Calculated properties

## ZnCdSb2P2 (Pm, No. 6), m/n superlattice, m = 1, n = 1
PBEsol results
mean separation ⟨d⟩ between zinc and its 3 closest neighbors: 2.584 angstrom
mean separation ⟨d⟩ between cadmium and its 3 closest neighbors: 2.734 angstrom